When gaseous IBr (name: iodine monobromide) is calculated with ωB97X-D3(BJ), the net atomic charge of iodine in the Hirshfeld scheme is 0.06 e and the net atomic charge of bromine in the Hirshfeld scheme is -0.06 e.
When gaseous IF3 (name: iodine trifluoride) is calculated with ωB97X-D3(BJ), the net atomic charge of iodine in the Hirshfeld scheme is 0.67 e, the minimum Hirshfeld atomic charge q(F) is -0.26 e and the most positive Hirshfeld charge on a single F atom is -0.15 e.
When gaseous IF7 (name: iodine heptafluoride) is calculated with ωB97X-D3(BJ), the net atomic charge of iodine in the Hirshfeld scheme is 1.03 e, the minimum Hirshfeld atomic charge q(F) is -0.17 e and the most positive Hirshfeld charge on a single F atom is -0.10 e.
We ran ωB97X-D3(BJ) on gaseous IF5⁺ (doublet, cation of: iodine pentafluoride) and found that its net atomic charge of iodine in the Hirshfeld scheme is 1.21 e, its minimum Hirshfeld atomic charge q(F) is -0.05 e, its most positive Hirshfeld charge on a single F atom is -0.02 e, its Hirshfeld spin population on the I atom is 0.32, its lowest Hirshfeld spin population on a single F atom is -0.01 and its highest Hirshfeld spin population among the fluorine atoms is 0.17.